DFT results

* CoCuSn₂ [P3̄m1]: r²SCAN formation energy 0.06 eV per atom
* Fe2CoNi [P4/mmm]: GGA-PBE formation energy 0.01 eV per atom